compound & case & method & remark & Arrhenius parameter E$_{a}$ for the rate constant from the adsorbed state at 250 °C [eV] & log10 of the first-order rate constant for reaction of the adsorbed species, in s⁻¹, at 250 °C & base-10 logarithm of the reverse rate coefficient in s⁻¹ at 250 °C & log10 of the reaction probability per surface collision at 250 °C \\
\hline
non-crystalline SiO$_{2}$ with 4.1 surface OH groups per square nanometer & reaction [C2H3O2]* + Mo(CO)6 → [C2H3O2]Mo(CO)5* + CO at a full inhibitor layer of acetic acid (bound by AcOH + OH* → C2H3O2* + H2O; 3.4 per nm²), A = 1.45 nm², P = 10 Pa & transition-state theory on HSE06-D3(BJ)//r2SCAN+rVV10 & not checked against measurements; from a constrained structure, not a true saddle; one patch of a glass that a learned potential made; the slab has a lower form; with estimated vibrations & 1.48 & -1.8 & 6.0 & -12.3 \\